Computed values

Crystal	Symmetry	System	Theory	Remark	Result
monoclinic hafnium(IV) oxide	-	C$_{O}$-Si$_{Hf}$ pair, charge -2, at a 4-fold site of O, C1 symmetry, atom: the defect's C, with 1 Si, 3 Hf and 4 O as neighbours	r2SCAN meta-GGA	-	Einstein frequency along the stiffest axis (all other atoms fixed) 783 cm-1; ν̃_E (intermediate-stiffness axis, all other atoms fixed) 585 cm-1; single-atom vibrational frequency in the softest direction with all other atoms frozen 527 cm-1
4H-SiC	P63mc	P on Si's site next to interstitial C, 4H polytype, charge -1, C1 but nearly Cs symmetry, atom: the defect's C, with 1 C, 1 P and 3 Si as neighbours	r2SCAN meta-GGA	-	Einstein frequency along the stiffest axis (all other atoms fixed) 1212 cm-1; ν̃_E (intermediate-stiffness axis, all other atoms fixed) 822 cm-1; single-atom vibrational frequency in the softest direction with all other atoms frozen 328 cm-1
α-quartz silicon(IV) oxide	-	N$_{O}$ defect, charge 0, C1 symmetry, atom: the defect's N, with 2 Si as neighbours	PBEsol at r²SCAN's lattice	-	Einstein frequency along the stiffest axis (all other atoms fixed) 953 cm-1
c-diindium trioxide	-	C$_{O}$-Zn$_{In}$ pair, charge +3, C1 symmetry, atom: the defect's C, with 2 O and 1 Zn as neighbours	r2SCAN meta-GGA	-	Einstein frequency along the stiffest axis (all other atoms fixed) 1121 cm-1; ν̃_E (intermediate-stiffness axis, all other atoms fixed) 1060 cm-1; single-atom vibrational frequency in the softest direction with all other atoms frozen 356 cm-1
HfSiO4	I41/amd	N on O's site, charge -1, Cs symmetry, atom: the defect's N, with 1 Si and 2 Hf as neighbours	r2SCAN meta-GGA	-	Einstein frequency along the stiffest axis (all other atoms fixed) 1014 cm-1; ν̃_E (intermediate-stiffness axis, all other atoms fixed) 597 cm-1; single-atom vibrational frequency in the softest direction with all other atoms frozen 360 cm-1
diamond cubic Si	Fd-3m	Sn on Si's site next to interstitial N, charge +1, Cs symmetry, atom: the defect's N, with 3 Si as neighbours	r2SCAN meta-GGA	the structure may be metastable in r2SCAN	Einstein frequency along the stiffest axis (all other atoms fixed) 843 cm-1; ν̃_E (intermediate-stiffness axis, all other atoms fixed) 692 cm-1; single-atom vibrational frequency in the softest direction with all other atoms frozen 264 cm-1
wurtzite GaN	P63mc	vacancy of Ga next to interstitial F, charge -2, Cs symmetry, atom: the defect's F, with 1 N as neighbours	r2SCAN meta-GGA	-	Einstein frequency along the stiffest axis (all other atoms fixed) 626 cm-1; ν̃_E (intermediate-stiffness axis, all other atoms fixed) 158 cm-1; single-atom vibrational frequency in the softest direction with all other atoms frozen 148 cm-1
alpha-Al2O3	R-3c	Ga on Al's site next to interstitial H, charge +1, C1 symmetry, atom: the defect's H, with 1 O as neighbours	r2SCAN meta-GGA	-	Einstein frequency along the stiffest axis (all other atoms fixed) 3099 cm-1; ν̃_E (intermediate-stiffness axis, all other atoms fixed) 1242 cm-1; single-atom vibrational frequency in the softest direction with all other atoms frozen 805 cm-1